r2SCAN gives a nanosheet of aluminum oxychloride (AlOCl) an a-axis length of 4.939 Å, a b-axis length of 5.528 Å and a thickness between the outermost atoms of 5.496 Å.
r²SCAN+rVV10 gives a Cl(O) center in SrLa2RuO6 [#148] (1 out of 24) a computed E_LUMO − E_HOMO of 0.372 eV.
r²SCAN+D4 predicts that Hg2Zn2S3Se [#8] (remark: doubtful: it includes the strain energy of another functional's geometry) has an E_f of -0.57 eV atom⁻¹.
r²SCAN+D3(BJ)-ATM gives an O(Cl) center in RbRuCl6 [#166] (1 out of 24) a M_tot per cell of 3 μB and a maximum local spin moment of 1.870 μB.
HSE06 gives a Hg(Li) center in ilmenite lithium niobate (1 out of 8) a computed largest energy gap near the Fermi level of 3.698 eV, a computed E_LUMO − E_HOMO of 0.801 eV, a M_tot per cell of 1 μB and a maximum local spin moment of 0.386 μB. When undoped LiNbO3 (R3c) is measured, the band gap is 4.19 eV (ultraviolet reflectivity).
r²SCAN+rVV10 predicts that a v(Fe)[0] center in TaRuFeAl [#216] (supercell size: 32 atoms, reference: pure elements) has an E_f of 2.11 eV.
LDA predicts that a Nb(Al)[0] center (next to 6 Al and 6 Nb) in TiNbAlN [#187] (32-atom host supercell) has a DOS near EF (about ±0.4 eV) of 0.478 states/eV per atom.
PBEsol+DMFT predicts that a He(i)[0] center in CrMnSb2O8 [#65] (24-atom host supercell) (remark: not the ground state) has a largest long-lived d-shell local moment in the paramagnetic state of 3.885 μB and a highest instantaneous on-site magnetic moment of the d electrons of 3.957 μB.
r2SCAN gives a (010)-oriented surface of CoNi3Si4 [#26] (11.3 Å thin film) an average nearest-neighbor distance of 2.243 Å, a film thickness (nucleus to nucleus) of 10.29 Å and a minimum nearest-neighbour distance of 2.161 Å.
r²SCAN+SOC gives a Ge(In) center in D022 Pd3In (1 out of 8) a DOS near EF (about ±0.4 eV) of 0.452 states/eV per atom.
r2SCAN gives a Cu(Pt) center in PtSbTe [#198] (1 out of 8) a DOS near EF (about ±0.4 eV) of 0.382 states/eV per atom.
WC predicts that a Bi(As) center in Co3AsO8 [#166] (1 out of 4) has a DOS near EF (about ±0.4 eV) of 0.719 states/eV per atom, a spin polarization P close to the Fermi level of -52.47 %, a M_tot per cell of 7.426 μB and a maximum local spin moment of 0.479 μB.